BeSiO<sub>3</sub> (space group Aem2, No. 39) | a fit to the RPA's screening (on r2SCAN's bands) | screening parameter: 1.44 Å⁻¹
Mg<sub>4</sub>CdS<sub>5</sub> (space group I-4, No. 82) | a fit to the RPA's screening (on r2SCAN's bands) | screening parameter: 1.21 Å⁻¹
KNa<sub>3</sub>H<sub>4</sub> (space group Pm-3m, No. 221) | a fit to the RPA's screening (on r2SCAN's bands) | screening parameter: 1.10 Å⁻¹
Tl3BiS3 (space group R3m) | a fit to the RPA's screening (on r2SCAN's bands) | screening parameter: 1.19 Å⁻¹
SrBe<sub>2</sub>(PO<sub>4</sub>)<sub>2</sub> (space group P2<sub>1</sub>/c, No. 14) | a fit to the RPA's screening (on r2SCAN's bands) | screening parameter: 1.41 Å⁻¹
KLiTe (space group P6<sub>3</sub>/mmc, No. 194) | a fit to the RPA's screening (on r2SCAN's bands) | screening parameter: 1.09 Å⁻¹
NaInTe<sub>2</sub> (space group I-42d, No. 122) | a fit to the RPA's screening (on r2SCAN's bands) | screening parameter: 1.06 Å⁻¹
potassium tin tribromide (KSnBr<sub>3</sub>) (space group R3c, No. 161) | a fit to the RPA's screening (on r2SCAN's bands) | screening parameter: 1.09 Å⁻¹
Sr<sub>3</sub>In<sub>2</sub>P<sub>4</sub> (space group Pnnm, No. 58) | a fit to the RPA's screening (on r2SCAN's bands) | screening parameter: 1.19 Å⁻¹
RbLiBeF<sub>4</sub> (space group Pna2<sub>1</sub>, No. 33) | a fit to the RPA's screening (on r2SCAN's bands) | screening parameter: 1.41 Å⁻¹
NaPbI3 (space group R3c) | a fit to the RPA's screening (on r2SCAN's bands) | screening parameter: 1.08 Å⁻¹
magnesium bromide chloride (MgBrCl) (space group P2<sub>1</sub>/c, No. 14) | a fit to the RPA's screening (on r2SCAN's bands) | screening parameter: 1.27 Å⁻¹